Computed values

Task: estimate the mBEEF result for LaAgAu2 (I4/mmm).
Answer: formation enthalpy -0.65 eV atom⁻¹

Q: What does PET-OMat-S (machine-learned potential) give for Nb4GaGeC2 (P-6m2)?
A: The elastic stiffness coefficient c44 is 139.2 GPa, the νH is 0.258, the longitudinal wave velocity of the polycrystalline aggregate is 6.542 km/s, the aggregate shear-wave velocity VS is 3.735 km/s and the ΘD (elastic) is 504.8 K.

Q: What does SevenNet-l3i5+D3(BJ) (machine-learned potential) give for dehydroxylated pyrophyllite (Al2Si4O11) (+0.75% strain applied along the [010] axis) (remark: without LO-TO splitting)?
A: The highest Γ-point phonon frequency is 1100 cm^-1.

Q: What does r2SCAN+D3(BJ) give for Hf2H4SeS3 (Cm) (remark: doubtful: the cell may not be fully relaxed)?
A: The maximum zone-centre vibrational frequency of the computational cell is 4360 cm^-1.

Task: estimate the GGA-PBEsol result for RuCu2Al (F-43m).
Answer: volume 12.5 A^3/atom

Task: estimate the r2SCAN meta-GGA result for Ni3In2Ge (P6/mmm) ((11-20) biaxial strain, ε = -1.6%).
Answer: frequency of the lowest Γ-point optical mode (negative values denote imaginary frequencies) -46.26 cm^-1

Task: estimate the r2SCAN-L result for LaRuNiP2 (I-4m2).
Answer: near-Fermi-level density of states (DOS, window half-width ≈ 0.2 eV) 0.842 states/eV per atom

Q: What does GGA-PBEsol give for BaAg2Ge2 (I4/mmm)?
A: The near-Fermi-level density of states (DOS, window half-width ≈ 0.2 eV) is 0.355 states/eV per atom, the Drude plasma energy ħω_p averaged over directions is 5.272 eV, the Drude plasma frequency for light polarized in the basal plane is 4.694 eV, the free-carrier plasma energy in the c direction is 6.269 eV, the orientation-averaged ρλ product is 14.76 10⁻¹⁶ Ω m² and the in-plane ρλ product is 17.64 10⁻¹⁶ Ω m².

Q: What does r2SCAN meta-GGA give for CsTlHgS2 (P2/c)?
A: The length of lattice vector a is 7.557 Å, the unit cell dimension b is 5.837 Å, the lattice parameter c is 8.170 Å, the calculated density is 5.554 g/cm3, the ⟨dNN⟩ is 2.688 Å and the interaxial angle β in the conventional cell is 92.91 degrees.

Task: estimate the rev-vdW-DF2 result for Cs2AgRhF6 (Fm-3m).
Answer: formation enthalpy -2.10 eV atom⁻¹

Task: estimate the GGA-PBEsol result for LiCaP (P4/nmm).
Answer: formation enthalpy -1.04 eV atom⁻¹

Q: What does PET-OMAD-S (machine-learned potential) give for ordered In0.5Ga0.5BN2 (I-42m) (at a pressure of 1.5 GPa)?
A: The volume is 9.1 A^3/atom.